Simulation summary

When RhScTe (space group F-43m, #216) is calculated with HSE06, with r2SCAN's spin-orbit correction, the theoretical band gap energy E_g of the photodiode material is 0.99 eV. When Zn5Ca2Ge (space group P21/m, #11) is calculated with r²SCAN, the ΔE_f is -0.35 eV/atom. When CsLiCrO4 (cesium lithium chromate) (space group F-43m, #216) is calculated with HSE06, the theoretical band gap E_g is 4.37 eV. When rock-salt BaTe (space group Fm-3m) is calculated with r²SCAN, the lattice contribution to the thermal conductivity at 300 K, maximized over direction (Boltzmann equation, r2SCAN functional) is 8.32 W/(m·K) and the r2SCAN lattice thermal conductivity for 50 nm grains normalized to the bulk value at 300 K is 54.4 %. We ran r²SCAN on a (10-10)-oriented surface of Al3Ru2 (space group P-3m1, #164) and found that its specific surface energy is 1.88 J/m2. When MgLa4Si3O13 (space group P63, #173) is calculated with r²SCAN, the density is 5.23 g/cm³, the energy above the convex hull of competing phases is -4 meV atom⁻¹ and the cohesive energy (E_coh) is 6.75 eV/atom. When Sc5SbSe4 (space group Immm, #71) is calculated with r2SCAN+rVV10, the volume per atom is 21.2 Å³/atom. When Co2Fe3 (space group R-3m, #166) is calculated with r²SCAN, the K_0 is 193 GPa. We ran r2SCAN+U on orthoferrite SmFeO3 (space group Pnma) (remark: without scattering by spins) and found that its BTE-calculated LTC along the a axis at 600 K using r2SCAN+U is 2.92 W/(m·K), its lattice contribution to the thermal conductivity along b at 600 K (Peierls–Boltzmann equation, r2SCAN with a Hubbard U correction) is 3.34 W/(m·K), its lattice thermal conductivity along the c axis at 600 K (BTE, r2SCAN+U) is 3.25 W/(m·K), its largest eigenvalue of κ_lat (r2SCAN+U, phonon BTE, T = 600 K) is 3.34 W/(m·K) and its directionally averaged isotopically pure lattice thermal conductivity κ_lat at 600 K from the Boltzmann transport equation with r²SCAN+U is 3.19 W/(m·K). We ran HSE06 on Sc2S3 (space group Fddd) and found that its phonon thermal conductivity in the direction of highest conductivity at 300 K from HSE06 Boltzmann transport calculations is 5.35 W/(m·K). We ran r2SCAN+rVV10, with independent particles on Bi5Ba3 (space group Fdd2, #43) and found that its film extinction coefficient at 193 nm is 1.83, its film n at 193 nm is 1.02 and its film thickness required to reach an optical density of 3 at 193 nm is 62 nm. When CoNa3O3 (space group P-1, #2) is calculated with HSE06, the theoretical band gap E_g is 3.49 eV. When LaScCu2Si2 (space group P-3m1) is calculated with r2SCAN, with independent particles, the film extinction coefficient at 193 nm is 2.36, the film n at 193 nm is 1.45 and the film thickness required to reach an optical density of 3 at 193 nm is 46 nm. When CdI2-type zirconium ditelluride is calculated with Boltzmann equation in r2SCAN+rVV10 (remark: without scattering by electrons; metallic, and in good metals electrons carry most of the heat; the lattice part leaves out scattering by electrons, so may be too high), the PBEsol+SOC carrier thermal conductivity LσT at 300 K is 13.00 W/(m·K), the max/min LTC anisotropy at 300 K (DFT-r2SCAN + BTE) is 5.62, the smallest principal value of the lattice thermal conductivity tensor at 300 K from the Boltzmann transport equation with r²SCAN is 1.58 W/(m·K) and the direction-averaged lattice thermal conductivity κ_L at 300 K from dispersion-corrected r2SCAN is 6.5 W/(m·K). We ran r2SCAN+rVV10 on ZnCd2Te3 (space group Cc, #9) and found that its density is 5.76 g/cm³, its energy above the convex hull of competing phases is 4 meV atom⁻¹ and its cohesive energy (E_coh) is 2.48 eV/atom. When GdCa3Te4 (space group Pmmm, #47) is calculated with r²SCAN, the ΔE_f is -1.81 eV/atom. When NbCa5N5 (space group Pbcm, #57) is calculated with r²SCAN, the ΔE_f is -1.27 eV/atom. We ran optB86b-vdW on Ge2Se3 (space group P21/c, #14) and found that its volume per atom is 25.6 Å³/atom. When a (01-15)-oriented surface of Cu15Ca2Li2 (space group R-3m, #166) is calculated with r²SCAN, the specific surface energy is 1.38 J/m2. We ran r²SCAN on ordered Ga0.75Al0.25N (space group Cm, #8) (remark: without LO-TO splitting) and found that its highest-frequency Γ mode without LO–TO splitting is 712 cm^-1. When SrLu2O4 (strontium lutetium oxide) (space group Pnma, #62) is calculated with r²SCAN, the K_0 is 136 GPa. We ran r2SCAN+DMFT at 600 K with a fixed double counting on NdFe5Ga7 (space group Imm2) (remark: 4f levels left out) and found that its visible light transmittance of a 10 nm metal film (DMFT) is 20 %, its paramagnetic gap from the DMFT optics calculation is 0.0 eV, its ∫σ_DMFT(ω)dω/∫σ_band(ω)dω for ħω below 0.5 eV is 82 %, its α_DMFT(λ = 5000 nm) is 25.0 per μm, its reflectance at a wavelength of 5000 nm from dynamical mean-field theory is 81 % and its DMFT solar absorptance of a flat surface is 43.4 %. When stannite HgCu2GeTe4 (temperature: 900, bands: hse06, doping: 19) is calculated with Boltzmann transport with scattering in proportion to the density of states (r2SCAN's bands fitted to HSE06's, with spin-orbit coupling), the thermoelectric power for 10¹⁹ electrons/cm³ at 900 K in the DOS scattering model is -170 μV K⁻¹ and the thermopower at 900 K for 10¹⁹ cm⁻³ hole doping with a scattering rate proportional to the density of states is -108 μV K⁻¹. We ran HSE06, of the electrons alone, at long wavelengths on MgPt3O6 (space group Cmmm) and found that its optical birefringence is 0.476 and its index of refraction (n) is 2.738. When Sr2Ga3Al (space group P-6m2) is calculated with r²SCAN, the spin polarization of the current (negative for minority spin) is 0.00 %, the minimum plasma frequency over all directions is 2.54 eV, the largest principal plasma frequency is 4.10 eV, the ρ_0λ is 22.2 10⁻¹⁶ Ω m², the best-axis resistivity scaling figure of merit ρ_0 × λ is 18.0 10⁻¹⁶ Ω m² and the ρλ along the worst axis is 41.9 10⁻¹⁶ Ω m². When K3NdSb2O6 (space group P-3m1) is calculated with r²SCAN (remark: 4f moments left out), the magnetic moment is 0.00 μB/atom. We ran r2SCAN+rVV10, from the optical spectrum on InBa2O4 (space group I4/mmm, #139) and found that its Drude plasma frequency is 1.59 eV. We ran r²SCAN on Zn2Sn2SbP3 (space group P2221) and found that its ε_s is 15.1. When a (011)-oriented surface of Au3AsSe4 (space group Pmn21, #31) is calculated with r2SCAN+rVV10, the specific surface energy is 0.32 J/m2. When VTiB3 (space group Cmcm, #63) is calculated with r²SCAN, the rigidity modulus is 257 GPa and the Young's modulus is 586 GPa. When BeCdS2 (space group Pna21, #33) (gap: HSE06, wavelength: 589, thickness: 500) is calculated with r2SCAN with independent particles and HSE06's gap, where absorption reaches 1 per μm, the optical absorption edge taken at α = 1 μm⁻¹ is 3.67 eV. When C3H8ON2F (space group P1, #1) is calculated with derived from HSE06+D3, and from the Bethe-Salpeter equation (on r2SCAN's bands, from G0W0's gap), with any spin-orbit correction, the E_opt (lowest bright exciton, with any SOC correction) is 7.29 eV.